HfCo2Si2 (space group I4/mmm) | LDA | DOS within ~0.4 eV of EF 0.525 states/eV per atom